{"compound": "CuAu-type Ga0.5In0.5P", "method": "PBE", "Debye temperature derived from elastic moduli [K]": 345.8}
{"compound": "HfTaC2", "space_group": "P4/mmm", "system": "on the lattice of TiTaC2", "method": "PBE", "Debye temperature derived from elastic moduli [K]": 631.8}
{"compound": "ordered Sn0.875Ge0.125", "space_group": "#8", "method": "MACE-MPA-0 (machine-learned potential)", "Debye temperature derived from elastic moduli [K]": 174.5}
{"compound": "NaLiTe (sodium lithium telluride)", "space_group": "#129", "method": "r2SCAN", "Debye temperature derived from elastic moduli [K]": 240.8}
{"compound": "Ag2O", "space_group": "P-3m1", "system": "on the lattice of Ag2F", "method": "PBE", "Debye temperature derived from elastic moduli [K]": 191.4, "measured": "unstrained Ag2O (Pn-3m): Debye temperature = 90 K"}
{"compound": "LiAgH2 (lithium silver hydride)", "space_group": "#166", "method": "PBE+D3", "Debye temperature derived from elastic moduli [K]": 291.8}
{"compound": "ordered Cd0.5Zn0.5S0.75Se0.25", "space_group": "#156", "method": "PBEsol", "Debye temperature derived from elastic moduli [K]": 251.9}
{"compound": "Pt-Au compound PtAu", "space_group": "#166", "method": "r2SCAN", "Debye temperature derived from elastic moduli [K]": 204.2}
{"compound": "MgGa2O4 (magnesium gallate)", "space_group": "#160", "method": "MACE-MPA-0 (machine-learned potential)", "Debye temperature derived from elastic moduli [K]": 578.6}
{"compound": "ordered Sn0.25Si1.25Ge0.5C", "space_group": "#8", "method": "SevenNet-l3i5 (machine-learned potential)", "Debye temperature derived from elastic moduli [K]": 482.9}
{"compound": "Cu-Al compound CuAl3", "space_group": "#221", "method": "MACE-MPA-0 (machine-learned potential)", "Debye temperature derived from elastic moduli [K]": 321.9}
{"compound": "InBP2", "space_group": "P-4m2", "method": "PBE", "Debye temperature derived from elastic moduli [K]": 449.4}
{"compound": "In3As2Sb", "space_group": "#44", "method": "PBEsol", "remark": "doubtful", "Debye temperature derived from elastic moduli [K]": 220.1}
{"compound": "InGaAl2N4", "space_group": "P-4m2", "method": "PBE", "Debye temperature derived from elastic moduli [K]": 615.3}
{"compound": "ordered Hg0.5Zn0.5Se", "space_group": "#156", "system": "P3m1 ordered phase, 38% dissimilar pairs", "method": "Stillinger-Weber (force field)", "Debye temperature derived from elastic moduli [K]": 205.5}
{"compound": "InGaAl2O6", "space_group": "R3", "method": "PBE", "Debye temperature derived from elastic moduli [K]": 629.0}
{"compound": "Li2HfWO6", "space_group": "R3", "method": "PBE", "Debye temperature derived from elastic moduli [K]": 504.1}
{"compound": "ZrMoN2 (zirconium molybdenum nitride)", "space_group": "#166", "method": "PBE", "Debye temperature derived from elastic moduli [K]": 569.6}
{"compound": "CuAu-ordered GaP0.5As0.5", "space_group": "#115", "method": "r2SCAN+D3(BJ)", "Debye temperature derived from elastic moduli [K]": 396.4}
{"compound": "Nb4CN3", "space_group": "#65", "method": "PBE", "Debye temperature derived from elastic moduli [K]": 649.5}
{"compound": "SnNbGe2 (tin niobium germanide)", "space_group": "#115", "method": "PBE", "Debye temperature derived from elastic moduli [K]": 115.4}
{"compound": "In3NPAs", "space_group": "#156", "method": "revPBE", "Debye temperature derived from elastic moduli [K]": 251.1}
{"compound": "NaCu7O4 (sodium copper oxide)", "space_group": "#12", "method": "PBEsol", "Debye temperature derived from elastic moduli [K]": 129.4}
{"compound": "ordered GaP0.6As0.4", "space_group": "#44", "method": "PET-OMAD-S+D3(BJ) (machine-learned potential)", "Debye temperature derived from elastic moduli [K]": 361.0}